First-principles data

With PET-OMAD-S+D3(BJ) (machine-learned potential), we obtain for hexagonal SiHBr₃ (space group P6₃) (under 8 GPa) (remark: without LO-TO splitting) a highest zone-center phonon of 2270 cm-1.
With GW (G0W0 from r2SCAN), we obtain for triclinic SnAg₂SrS₃Se (space group P1) a median energy of the optical transitions of 6.055 eV.